Computed values

[ωB97M-V/SMD//B3LYP-D4 with no outer waters] aqueous [Pb(C6H4N3)(H2O)5]⁺ ion, roughly pentagonal pyramidal, singlet, ligand bound by 1 ring N; ligand, in any protonation state: benzotriazole: WBI(Pb–N_ring) = 0.39, lowest Pb–OH2 Wiberg bond index = 0.13, maximum Pb–OH₂ Wiberg bond index = 0.22
[ωB97M-V/SMD//B3LYP-D4 with no outer waters] [Pb(C6H5N3)(H2O)4]²⁺(aq), roughly square pyramidal, singlet, ligand bound by 1 ring N, protonated at ring N; ligand, in any protonation state: benzotriazole: WBI(Pb–N_ring) = 0.28, lowest Pb–OH2 Wiberg bond index = 0.19, maximum Pb–OH₂ Wiberg bond index = 0.26